DFT (r2SCAN) run on amorphous InGaZnO4 (a-InGaZnO4), O atom (bonded to 2 In, 1 Ga and 1 Zn; 3.23 Å from the defect) at an O vacancy holding two H (charge +2; as one H on metal and a hydroxyl; the missing O was bonded to 1 In and 2 Ga; nearest metals Ga at 1.9 Å, Ga at 2.1 Å, In at 2.3 Å, Zn at 2.9 Å and Zn at 3.1 Å) (remark: such values missed their lab check; a learned potential made the glass; includes a lasting rearrangement of the glass) finished: quadrupole coupling C_Q of ¹⁷O = 5.15 MHz, field-gradient asymmetry η = 0.60